Calculated properties

Q: What does r2SCAN with HSE06 band edges give for the F_S defect in ordered Cd0.75Zn0.25S (space group P-43m, no. 215) (under the most favorable growth conditions for the defect)?
A: The formation energy with the Fermi level at midgap is 0.28 eV.

Q: What does r2SCAN with HSE06 band edges give for Ti vacancy in Pb5Ti5O14 (space group P1) (site 1a at 0.62 0.96 0.8, in the growth that favours it most) (remark: further charges may be stable; Its formation energy is below zero at every Fermi level, so either the crystal takes up this defect in bulk, or a competing phase that would limit it isn't listed)?
A: The formation energy with the Fermi level at midgap is -2.72 eV.

Task: estimate the r2SCAN+rVV10 with HSE06 band edges result for the Vac_O defect in alpha-Bi2O2(SeO3) (space group Aem2, no. 39) (4a (0, 0, 0.25), allowed μi giving the lowest defect ΔHf) (remark: further charges may be stable).
Answer: formation energy with the Fermi level at midgap 1.06 eV

Q: What does r2SCAN+rVV10 with HSE06 band edges give for the H_i defect in SrLaSbTe (space group R3m, no. 160) (under the most favorable growth conditions for the defect) (remark: further charges may be stable)?
A: The formation energy with the Fermi level at midgap is 1.24 eV.

Task: estimate the r2SCAN with HSE06 band edges result for the Vac_N defect in BeCN2 (space group I-4m2, no. 119) (reservoirs: phases into which the host would decompose).
Answer: formation energy with the Fermi level at midgap 3.08 eV

Q: What does r2SCAN with HSE06 band edges give for the F_O defect in H-type La2Si2O7 (Wyckoff 2i, x = 0.06, y = 0.98, z = 0.15, growth conditions giving the defect its lowest formation energy) (remark: further charges may be stable)?
A: The formation energy with the Fermi level at midgap is -0.17 eV.

Q: What does r2SCAN with HSE06 band edges give for the N_O defect in Ca4Ta2O9 (space group P2_1/c, no. 14) (crystallographic site 4e at (0.48, 0.21, 0.22), synthesis conditions most favoring the defect) (remark: further charges may be stable)?
A: The formation energy with the Fermi level at midgap is 1.47 eV.

Task: estimate the r2SCAN+rVV10 with HSE06 band edges result for interstitial H in Ag2In2SeS3 (space group C2) (in the growth that favours it most).
Answer: formation energy with the Fermi level at midgap 1.08 eV